Simulation summary

Formula & Case & Functional & Remark & E$_{sol}$ vs. isolated Cu atom [eV] \\
\hline
extra copper atom in a low-density model of amorphous SiO$_2$ & q = 0, average of the lowest-energy sites of the cells & HSE06 on r2SCAN geometries & not checked against measurements; the glass is a bond-switching model & 0.27 \\